Calculated properties

A zinc-for-silicon substitution (next to 8 Mn and 6 Si) in Mn3 Si4 (I4/mmm) (1 out of 20) was studied in DFT (r2SCAN) (remark: doubtful: the cells may be in different spin or electronic states, so their differences needn't come from the stated change), where its substitution energy E_sub equals 0.53 eV.
Within DFT (PBEsol), a molybdenum-for-osmium substitution in B3 Os2 (P63/mmc) (1 out of 16) (remark: doubtful) is found to have a substitution energy E_sub of -0.90 eV.
A manganese-for-germanium substitution in tungsten digermanide (I4/mmm) (1 out of 18) was studied in PET-OMat-S (machine-learned potential), where its substitution energy E_sub equals 0.84 eV.
I substituting for Br in RhTe6Br3 (R-3c) (1 in 12) was studied in HSE06+D3(BJ) (remark: doubtful: it includes the strain energy of another functional's geometry), where its substitution energy E_sub equals 0.20 eV.
A tantalum-for-niobium substitution in Mo1 Nb1 Se2 Te2 (P-6m2) (1 out of 4) was studied in rev-vdW-DF2 (remark: doubtful: the cells may differ in a second way, such as a distortion that only some of them made, so their differences needn't come from the stated change), where its substitution energy E_sub equals 0.17 eV.
A vanadium-for-tantalum substitution in Mo1 Nb3 Ta1 (P-1) (1 out of 6) was studied in BEEF-vdW (remark: doubtful: it includes the strain energy of another functional's geometry), where its substitution energy E_sub equals 0.26 eV.
Within DFT (r2SCAN), Pb substituting for Sn (site 2 of 3) in La2Pd3TiSn4 (C222) (1 in 12) is found to have a substitution energy E_sub of 0.59 eV.
Se substituting for S in Ba2Ca2SbBiS (I4mm) (1 in 5) was studied in DFT (r2SCAN), where its substitution energy E_sub equals 0.77 eV.
Within hybrid DFT (HSE06), a cadmium-for-ruthenium substitution in Al3 Ru2 (I4/mmm) (1 out of 10) is found to have a substitution energy E_sub of 2.79 eV.
Within r2SCAN+SOC, Al substituting for Sn in YRh2Sn (I4/mmm) (1 in 8) is found to have a substitution energy E_sub of -0.33 eV.
Within DFT (PBEsol), a chlorine-for-sulfur substitution in S1 Zr2 (P-3m1) (1 out of 9) (remark: doubtful) is found to have a substitution energy E_sub of 1.85 eV.
Within DFT (PBEsol), a sulfur-for-chlorine substitution in Au1 Cl1 Rb2 (R-3m) (1 out of 7) is found to have a substitution energy E_sub of 3.39 eV.
A lead-for-thallium substitution in Bi1 S1 Se1 Tl1 (R3m) (1 out of 7) was studied in DFT (PBEsol) (remark: doubtful), where its substitution energy E_sub equals 0.38 eV.
Within hybrid DFT (HSE06), a palladium-for-platinum substitution in Ba2 Pt1 Zn2 (C2/m) (1 out of 6) is found to have a substitution energy E_sub of 0.41 eV.
Within OFR2, Se substituting for As (site 6 of 6) in GaAlBAs3 (Pm) (1 in 24) (remark: doubtful: it includes the strain energy of another functional's geometry) is found to have a substitution energy E_sub of 0.82 eV.
Within DFT (r2SCAN), a manganese-for-nickel substitution in D011 nickel trialuminide (1 out of 8) is found to have a substitution energy E_sub of 1.57 eV.
F substituting for O in CdGeTeO6 (P312) (1 in 18) was studied in SevenNet-0 (machine-learned potential), where its substitution energy E_sub equals -0.65 eV.
Within hybrid DFT (HSE06), As substituting for P (next to 2 Al, 1 Ga and 1 P) in GaAlP2 (C2/m) (1 in 16) (remark: doubtful: it includes the strain energy of another functional's geometry) is found to have a substitution energy E_sub of 0.20 eV.
Within PET-OMat-S (machine-learned potential), Si substituting for P (site 4 of 4) in In3Al3P4As2 (P3m1) (1 in 12) is found to have a substitution energy E_sub of 1.82 eV.
Within optB88-vdW, Pd substituting for Zn in LiNbO3-type ZnSnO3 (R3c) (1 in 8) (remark: doubtful: it includes the strain energy of another functional's geometry) is found to have a substitution energy E_sub of 3.66 eV.
Within PET-MAD-S 1.6 (machine-learned potential), a zirconium-for-niobium substitution (4-fold site) in Nb3 S1 (C2) (1 out of 24) is found to have a substitution energy E_sub of -0.38 eV.
A sodium-for-silicon substitution in orthorhombic beryllium silicon nitride (1 out of 8) was studied in DFT (r2SCAN), where its substitution energy E_sub equals 9.32 eV.
Within OFR2, Ag substituting for Ti in Ti3Pt (Pm-3n) (1 in 24) (remark: doubtful: it includes the strain energy of another functional's geometry) is found to have a substitution energy E_sub of 0.88 eV.
Within DFT (PBEsol), a mercury-for-aluminum substitution in ordered Ga0.5Al0.5Sb (I-42d) (1 out of 10) is found to have a substitution energy E_sub of 0.80 eV.
Mn substituting for Al (next to 1 C and 3 N) in Al8C3N4 (R-3m) (1 in 24) was studied in optPBE-vdW (remark: doubtful: it includes the strain energy of another functional's geometry), where its substitution energy E_sub equals 2.81 eV.
A germanium-for-silicon substitution (next to 4 Mo, 3 Si and 3 Ti) in Mo2 Si5 Ti4 (C2/c) (1 out of 20) was studied in DFT (r2SCAN), where its substitution energy E_sub equals 0.50 eV.
A zinc-for-aluminum substitution (site 1 of 2) in ordered In0.75Al0.25As (Pm) (1 out of 4) was studied in DFT (PBEsol) (remark: doubtful), where its substitution energy E_sub equals 0.88 eV.
Within r2SCAN+rVV10, a cobalt-for-iridium substitution (site 2 of 3) in Ir2 Ni1 Sc3 (P-3m1) (1 out of 12) is found to have a substitution energy E_sub of 1.66 eV.
Within r2SCAN+SOC, a zirconium-for-hafnium substitution (3-fold site) in C4 Hf8 N1 (R-3m) (1 out of 16) (remark: doubtful: it includes the strain energy of another functional's geometry) is found to have a substitution energy E_sub of 0.04 eV.
A tantalum-for-niobium substitution in Nb1 Re1 S4 (P-1) (1 out of 6) was studied in r2SCAN+rVV10+SOC (remark: doubtful: it includes the strain energy of another functional's geometry), where its substitution energy E_sub equals -0.08 eV.
Within DFT (PBEsol), Fe substituting for Mn (site 2 of 4) in Mn4PAs3 (Pm) (1 in 16) is found to have a substitution energy E_sub of 0.15 eV.
A gallium-for-germanium substitution in Ge1 O8 Ti1 Zr2 (I-4) (1 out of 4) was studied in PET-OMat-S (machine-learned potential), where its substitution energy E_sub equals 0.83 eV.